Within CHGNet 0.3.0 (machine-learned potential), BaB6 (space group Pm-3m) (remark: without LO-TO splitting) is found to have a highest zone-center phonon frequency of 948 cm-1.

rutile SnO2 (space group P42/mnm) was studied in LDA, where its lowest optical phonon at the zone centre (negative if imaginary) equals 54.22 cm⁻¹.

Ga₄SSe₃ (space group P3m1, no. 156) was studied in PBE+D3(BJ), where its lattice constant a equals 3.725 Å, its lattice constant c equals 15.80 Å, its density equals 4.789 g/cm³ and its mean distance to the nearest neighbour equals 2.436 Å.

Mg₆S₃SeTe₂ (space group P31m, no. 157) (+1% (0001) biaxial strain, out-of-plane dimension fixed) was studied in GGA-PBE, where its mean distance to the nearest neighbour equals 2.551 Å, its shortest distance from Te to its first shell of neighbours equals 2.760 Å and its longest distance from Te to its first shell of neighbours equals 2.836 Å.

AsCdClMg (space group P3m1, no. 156) was studied in PBE+D3(BJ), where its formation energy equals -0.56 eV/atom.

Br₂Cl₃Cs₅ (space group Cmmm, no. 65) was studied in MACE-MPA-0 (machine-learned potential), where its volume equals 39.1 Å³/atom.

GaIn₃SSe₃ (space group P3m1, no. 156) (-1.6% biaxial strain parallel to (0001)) was studied in PBE+D3(BJ), where its energy relative to the unstrained cell equals 4.143 meV/atom and its mean in-plane stress, positive in tension equals -1.498 GPa.

Within r²SCAN, La2TaNbO8 (space group C2) (remark: doubtful) is found to have a hole mass (harmonic mean over directions) of 1.949 m_e.